Simulation summary

breakdown of CHCCHC* into CCHC* and CH* on an Ir(111) surface carrying a preadsorbed O layer of 5.8 atoms per nm², surface cell area 1.03 nm² by rev-vdW-DF2 (remark: the barrier may be too high, as the path starts above the reactants' lowest state; the layer rearranges into a higher form than its reference, and a lower one may exist) => C···C distance in the TS, breaking bond 2.30 Å, transition-state imaginary-mode wavenumber with immobile slab atoms, sign dropped 211 cm-1, net QTAIM charge on the adsorbate in the transition state -0.76 e, change in forward activation energy on including zero-point energy -0.06 eV